Calculated properties

We ran r²SCAN+rVV10 on CsMnOSe (P4/nmm) (remark: not the ground state; doubtful: it includes the strain energy of another functional's geometry) and found that its formation energy is -0.75 eV per atom.
We ran PET-OMat-S (machine-learned potential) on tetragonal Bi2LaSi (P4/mmm) and found that its formation energy is -0.28 eV per atom.
When orthorhombic CuGe4La2Rh (Amm2) is calculated with SevenNet-0 (machine-learned potential), the formation energy is -0.78 eV per atom.
When orthorhombic C4Ge2Pb3Sn3 (Pmm2) is calculated with PET-OMAD-S (machine-learned potential), the formation energy is 0.94 eV per atom.
We ran r²SCAN on orthorhombic Al3GaMn (Imma) (remark: doubtful: it includes the strain energy of another functional's geometry) and found that its formation energy is -0.08 eV per atom.
We ran BEEF-vdW on tetragonal AgFe8 (I4/mmm) (FM state) (remark: doubtful: it includes the strain energy of another functional's geometry) and found that its formation energy is 0.15 eV per atom.
When Ag2ZnGeSe3Te (Cm) is calculated with r²SCAN, the formation energy is -0.32 eV per atom.
We ran HSE on tetragonal MnNb2Zr (P4/mmm) (remark: doubtful: it includes the strain energy of another functional's geometry) and found that its formation energy is 0.40 eV per atom.
When tetragonal O4TaTi (I-4m2) is calculated with GGA-PBEsol, the formation energy is -2.94 eV per atom.
When trigonal Co6Ni2Pt (P-3m1) is calculated with PET-OMat-S (machine-learned potential), the formation energy is 0.04 eV per atom.
When tetragonal MoRh4 (I4/mmm) is calculated with PET-MAD-S 1.6 (machine-learned potential), the formation energy is -0.07 eV per atom.
We ran HSE on trigonal Co3CuSn4 (P3m1) (remark: doubtful: it includes the strain energy of another functional's geometry) and found that its formation energy is 0.26 eV per atom.
When Ag2ZnSiSSe3 (Cm) is calculated with MACE-MPA-0 (machine-learned potential), the formation energy is -0.40 eV per atom.
When Ca2SnMg2Se5 (I4mm) is calculated with GGA-PBEsol, the formation energy is -1.36 eV per atom.
When trigonal ordered In0.75Ga0.25S (P3m1) is calculated with r²SCAN+D4, the formation energy is -0.74 eV per atom.
We ran GGA-PBEsol on TiGa3 (Pm-3m) and found that its formation energy is -0.37 eV per atom.
We ran r²SCAN+rVV10 on LaRuPb (P4/nmm) and found that its formation energy is -0.39 eV per atom.
When TaSeS (R3m) (R3m order with 25% unlike pairs) is calculated with DFT-LDA (remark: doubtful: it includes the strain energy of another functional's geometry), the formation energy is -1.04 eV per atom.
We ran GGA-PBEsol on tetragonal CoGa5La (P4/mmm) and found that its formation energy is -0.47 eV per atom.
When triclinic C16H20S2 (P-1) is calculated with HSE06+D3(BJ) (remark: doubtful: the cell isn't fully relaxed), the formation energy is -0.10 eV per atom.
We ran GGA-PBEsol on trigonal Al3Cr2Mn4 (P-3m1) and found that its formation energy is -0.18 eV per atom.
When cubic CuNi (Pm-3m) is calculated with RPA@PBEsol (remark: doubtful: it includes the strain energy of another functional's geometry), the formation energy is 0.12 eV per atom.
When hexagonal Te2W (P63/mmc) is calculated with r²SCAN+rVV10, the formation energy is 0.03 eV per atom. In the lab, Te2W (Pmn21) shows a formation enthalpy of -38 kJ/mol (single crystal, 298.15 K, fluorine combustion calorimetry).
When trigonal BiCo2Cu2In (P3m1) is calculated with r²SCAN (remark: doubtful: it includes the strain energy of another functional's geometry), the formation energy is 0.38 eV per atom.